Simulation summary

crystal & symmetry & system & functional & remark & result \\
\hline
OH-covered a-SiO2 with 4.1 OH nm⁻² & - & reaction O-H* + (O)2GaEt* → (O)3Ga* + C2H6 (later ligand exchange; following O-H* + GaEt3 → O-GaEt2* + C2H6 and then O-H* + O-GaEt2* → (O)2GaEt* + C2H6; the grafted Ga is bonded to two O of the surface), slab model with a 1.45 nm² lateral cell & r²SCAN+rVV10 & one patch of a glass that a learned potential made & Bader charge of the reacting O atom at the transition state -1.48 e; Bader charge of the reacting H atom at the transition state 0.45 e; Bader charge of the reacting Ga atom at the transition state 1.89 e; Bader charge of the reacting C atom at the transition state -0.47 e \\
Ag on Te's site in free-standing monolayer 2H-MoTe2 & - & - & rev-vdW-DF2 & not checked against measurements & formation energy when neutral (from fcc Ag and solid Te) 2.51 eV \\
MeNH2 adsorbed on fluorinated α-Al2O3(0001), with 15.3 bridging F per nm² & - & 0.73 intact molecules per nm² & r²SCAN+rVV10 & not checked against measurements & adsorption energy (negative if bound) -0.28 eV \\
reaction Ta(N(CH3)2)5* → Ta(CH3NCH2)(N(CH3)2)4* + H* on N-terminated ε-TaN(10-11) & - & - & harmonic transition-state theory on RPBE//rev-vdW-DF2 & - & log10 of the backward rate constant in s⁻¹ (300 °C, per site at unit coverages) -3.1; log10 of the reaction probability per collision from the gas (300 °C) -19.9 \\
GaN & - & point defect Ga_N, total spin moment of 2 μB in the 0 charge state and 1 μB in the -1 charge state & DFT (r2SCAN) & such energies were too low in their lab check & vertical photoionization energy (electron release from charge -1) 0.78 eV; vertical emission energy if radiative (hole capture at charge -1) 1.58 eV \\
gas-phase DI channel e⁻ + NbF4Cl → 2e⁻ + NbF4⁺ + Cl & - & - & PBE0-D3(BJ)//ωB97X-D3(BJ) & not checked against measurements & thermochemical threshold energy at 0 K 11.78 eV \\
amorphous InGaZnO4 with a low mass density of 5.53 g cm⁻³ & - & Ga atom (bonded to 4 O; 3.25 Å from the defect) at interstitial H (charge +1; as a hydroxyl; nearest metals Zn at 2.6 Å, In at 2.7 Å, In at 2.8 Å, Ga at 3.2 Å and Ga at 3.2 Å) & DFT (r2SCAN) & such values missed their lab check; a learned potential made the glass; includes a lasting rearrangement of the glass; the sign means little, as η is near 1 & quadrupole coupling C_Q of ⁷¹Ga -14.0 MHz; field-gradient asymmetry η 0.96 \\
pristine β-Si3N4(0001) & - & band of the N-C stretch of CH2 bonded to C and N (mixed with the N-C stretch of CH3 bonded to N; skeletal bend at Si bonded to four N; the highest in wavenumber of 3 such; one mode per cell) at the reacting site after the step Hf(NEtMe)4 → Hf(NEtMe)3* + NEtMe*, computational cell 1.5 nm² in area & DFT-PBEsol & not checked against measurements; the product may have lower forms; rough, from few k-points & infrared intensity (per cell, summed over both in-plane directions) 94 km/mol \\
reaction in which HF2⁻ cleaves the Si–O bond of the borosilicate glass model fragment Si(OH)3-OB(OH)2 in an aqueous medium & - & associative pathway, 3 additional explicit waters, etchant concentration 1 mol/L & ωB97M-V/C-PCM//B3LYP-D4 & this method missed its lab check & Gibbs energy of the product complex relative to the separated reactants (25 °C) -8.9 kJ/mol \\
B-Nb2O5 & C2/c & point defect In_Nb & r²SCAN with HSE06 band edges & a further charge may be stable & highest stable charge 0.00 e; lowest stable charge -2 e \\
gas-phase reaction (CH3)2NNH2 → CH3NCH2 + NH3 & - & - & PBE0-D3(BJ) & not checked against measurements & reaction enthalpy at 298 K -30.5 kJ/mol; reaction entropy at 298 K and 1 bar 152 J/(mol K) \\
non-crystalline In–Ga–Zn oxide with [In]:[Ga]:[Zn] = 1:3:2 & - & Ga atom (neighbours O at 1.82, 1.84, 1.87 and 1.89 Å; nearest metal Zn at 2.96 Å; 6.97 Å from the defect) at an O vacancy (charge +1; the missing O was bonded to 2 Ga and 1 Zn; nearest metals Zn at 2.0 Å, Ga at 2.3 Å, Ga at 2.4 Å, Ga at 3.0 Å and In at 3.4 Å) & LAK on r²SCAN geometries & not checked against measurements; a learned potential made the glass; the isotropic part lacks core polarization; this form is never the stable one in HSE06 & isotropic ⁶⁹Ga hyperfine coupling 37.4 MHz; principal ⁶⁹Ga hyperfine value (smallest in size) 35.0 MHz; principal ⁶⁹Ga hyperfine value (middle in size) 35.8 MHz; principal ⁶⁹Ga hyperfine value (largest in size) 41.3 MHz \\
an isolated pair of neutral Be and Pd atoms & - & lowest electronic state found, classical scattering by the repulsive part of the potential, by centre-of-mass energy & scalar-relativistic CCSD(T) & not checked against measurements & momentum-transfer cross section (at 100 eV) 2.20 Å²; momentum-transfer cross section (at 300 eV) 1.22 Å²; momentum-transfer cross section (at 1000 eV) 0.544 Å²; momentum-transfer cross section (at 3000 eV) 0.230 Å² \\
H at the coincidence-site interface joining Ir(111) to TiN(001) & - & A = 1.02 nm² per solute, coincidence lattice of 16:11 surface meshes, azimuthal rotation 4.3°, TiN strained by 3.6% and 0.3% & RPBE & the same calculation in r2SCAN missed its lab check; an idealized interface, with no sites tried inside the TiN & Rice-Wang change in the work of separation per solute atom (negative if embrittling) (solute on the TiN fracture surface) 0.10 eV \\
gas-phase electron-impact dissociative ionization AlBr2 + e⁻ → Br⁺ + AlBr + 2e⁻ & - & - & B2GP-PLYP-D3(BJ)//ωB97X-D3(BJ) & not checked against measurements & thermochemical threshold energy at 0 K 14.03 eV \\
gas-phase dissociation MgCp(NHMe) → MgCp + NHMe & - & - & r²SCAN-D4//ωB97X-D3(BJ) & not checked against measurements & bond dissociation energy at 0 K 2.88 eV \\
bare monoclinic HfO2(-111) & - & surface Hf atom (bonded to 6 O, and to N of the adsorbate; 1.1 Å below the adsorbate-free surface's top heavy atom) beside intact adsorbed aniline, coverage 0.76 per nm² & r²SCAN+rVV10 & - & shortest bond length Hf-O 2.07 Å; longest bond length Hf-O 2.29 Å; bond length Hf-N (to the adsorbate) 2.44 Å \\
ZnO & - & point defect Cu_Zn, ground-state structure at each charge state q & DFT (r2SCAN) & not checked against measurements & transition level above valence band (+1/0) 0.08 eV; pressure coefficient of the transition level's height above the valence band (+1/0) -3 meV/GPa; pressure coefficient of the transition level's depth below the conduction band (+1/0) 13 meV/GPa \\
HF2⁻-induced Al–O cleavage of the anionic aluminum silicate cluster model [Al(OH)3-OSi(OH)3]⁻ in water & - & extra explicit waters: 3, etchant: 1 M, path: new group binds to the metal first & ωB97M-V/SMD//B3LYP-D4 & this method missed its lab check; continuum solvation is poor at so high a charge; includes the metal's uptake of water; the metal may hold too few waters; forms with a further bridge, which can be much lower, were left out & Gibbs energy of the reactant complex relative to the separated reactants (25 °C) 5.4 kJ/mol; Gibbs energy of the first transition state relative to the separated reactants (Al-F forms, 25 °C) 30.9 kJ/mol; Gibbs energy of the first intermediate relative to the separated reactants (with the bond whole and a new group other than water on the metal, 25 °C) -26.7 kJ/mol; Gibbs energy of the second transition state relative to the separated reactants (Al-F forms, 25 °C) -4.8 kJ/mol; Gibbs energy of the second intermediate relative to the separated reactants (with the bond whole and a new group other than water on the metal, 25 °C) -25.0 kJ/mol; Gibbs energy of the third transition state relative to the separated reactants (Al-O breaks, 25 °C) 17.6 kJ/mol \\
Sn in place of one Mo atom 3.1 Å below the Si-terminated tetragonal MoSi2(112) surface & - & - & rev-vdW-DF2 & this method missed its lab check on pure metals; metastable, as a structure with a displaced host atom lies lower & substitution energy (Sn taken from solid α-Sn, Mo returned to solid Mo) 4.09 eV; segregation energy (from the like site 5.0 Å deep, negative if this site is favored) -0.75 eV \\
tetragonal (P42/nmc) Hf0.5Zr0.5O2 with Al on 6.25% of the cation sites and compensating vacancies on 1.56% of the O sites & - & clamped to the polar phase's (111) plane at -3% biaxial strain, in its own lowest orientation, one quasi-random Hf15Zr15Al2O63 cell & r²SCAN+rVV10 & the tetragonal cell is distorted, and is tetragonal only on average & effective coordination number of O 3.1; mean bond length of O 2.104 Å \\
baddeleyite (ZrO2) & - & point defect Sn_Zr, charge +1, spin 1/2, about C1 symmetry, nucleus: O with 3 Zr at 2.04 to 2.18 Å, 2.87 Å from the atom with the most spin & r²SCAN on HSE06 geometries & - & quadrupole coupling eQVzz/h of ¹⁷O -1.26 MHz; net spin on the atom (in its Voronoi cell) 0.055 electrons \\
rock salt Zn0.67Mg0.33O with Y on 4.17% of the cation sites and compensating vacancies on 2.08% of the cation sites & - & stress-free, one quasi-random Zn29Mg16Y2O48 cell & r²SCAN+rVV10 & - & effective coordination number of O 5.8; mean bond length of O 2.124 Å \\
pseudomorphic Pt on Os(0001) & - & - & rev-vdW-DF2 & the same calculation in r2SCAN+rVV10 missed its lab check on wetting; the program warned about an electronic state & binding energy per atom of the first monolayer against free atoms (positive if bound) 6.56 eV \\
amorphous In2O3 & - & In atom (bonded to 5 O; 2.65 Å from the defect) at interstitial H (charge +1; as a hydroxyl; nearest metals In at 2.6 Å, In at 2.6 Å, In at 2.7 Å, In at 3.1 Å and In at 3.3 Å) & DFT (r2SCAN) & such values missed their lab check, which had only other elements; a learned potential made the glass & quadrupole coupling C_Q of ¹¹⁵In -339 MHz; field-gradient asymmetry η 0.13 \\
rutile TiO2 with 2 Sc for Ti and 1 O vacancy in 8 formula units & - & lowest arrangement found, (101) film clamped to the lattice of SnO2, space group P1, the ideal rutile cell's axes, single domain at 0 K and fixed strain & DFT (LDA) & the same calculation in r2SCAN+rVV10 missed its lab check; undoped rutile TiO2 comes out much too soft & permittivity between fields of ±1 MV/cm (normal to the film) 37.9; polarization induced by 1 MV/cm (normal to the film, in the stiffer sense) 3.26 μC/cm²; energy density stored at 1 MV/cm (normal to the film, in the stiffer sense) 1.62 J/cm³ \\
one Rh atom on free-standing monolayer 1H-WS2 with two S vacancies, one in each face and as close as they can be & - & - & rev-vdW-DF2 on r²SCAN+rVV10 geometries & the same calculation in r2SCAN+rVV10 missed its lab check & binding energy (at its deepest site, against the free atom, positive if bound) 4.83 eV; energy relative to the free atom (at the transition state for passing through) -1.62 eV; energy relative to an adatom on the pristine sheet (at its deepest site) -1.84 eV; energy relative to an adatom on the pristine sheet (at the transition state for passing through) 1.37 eV \\
Si (Fd-3m) with Al on 1.85% of the Si sites (9.2×10²⁰ cm⁻³) & - & periodic array of neutral dopants, at the undoped r2SCAN lattice, no spin-orbit coupling & DFT (r2SCAN) & not checked against measurements & dopant scattering potential for holes (rms matrix element times cell volume, between states 0.67 Å⁻¹ apart and 0.38 eV from the band edge) 45 eV Å³ \\
rutile TiO2 with 1 P for Ti and 1 N for O in 8 formula units & - & lowest arrangement found, stress-free, space group P1, the ideal rutile cell's axes a ≤ b & DFT-PBEsol & the same calculation in PBEsol on the r2SCAN+rVV10 structure missed its lab check & optical permittivity along a 6.22; optical permittivity along b 6.68; optical permittivity along c 7.93 \\
gaseous AgBr & - & name: silver monobromide & ωB97X-D3(BJ) & - & Hirshfeld charge on the Ag atom 0.40 e; Hirshfeld charge on the Br atom -0.40 e \\
gaseous PtO(OH) & - & name: hydroxooxoplatinum & PBE0-D3(BJ)//ωB97X-D3(BJ) & not checked against measurements & vertical ionization energy 10.27 eV; vertical electron affinity 2.35 eV; adiabatic electron affinity 2.79 eV; anion vertical detachment energy 3.01 eV \\
lone Ru adatom at a step of Cu(100) whose edge runs along a close-packed row & - & - & transition-state theory on r²SCAN+rVV10 & this method missed its lab check on barriers; the adatom is metastable, as it's lower once it enters or rearranges the surface; the prefactor is assumed, and may be tenfold off & rate per path of descending the step by exchange (25 °C) 47000 s⁻¹; rate per path of descending the step by exchange (100 °C) 1.8e+06 s⁻¹; rate per path of descending the step by exchange (250 °C) 1.2e+08 s⁻¹; rate per path of descending the step by exchange (400 °C) 1.2e+09 s⁻¹ \\